First-principles data

Task: estimate the LAK on r2SCAN geometries result for an O atom (bonded to 2 In and 2 Zn; 3.38 Å from the defect) at an O vacancy (charge +2; the missing O was bonded to 3 In and 1 Ga; nearest metals In at 2.0 Å, In at 2.2 Å, Ga at 2.4 Å, In at 2.8 Å and Zn at 3.6 Å) in low-density a-InGaZnO₄ (ρ = 4.75 g/cm³) (remark: such values missed their lab check; a learned potential made the glass; includes a lasting rearrangement of the glass).
Answer: ¹⁷O NMR quadrupolar coupling parameter C_Q 3.47 MHz